L21 InCu2Lu was studied in r²SCAN, where its reflectance (450 nm) equals 40 %, its reflectance (550 nm) equals 55 %, its reflectance (633 nm) equals 53 % and its reflectance (650 nm) equals 54 %.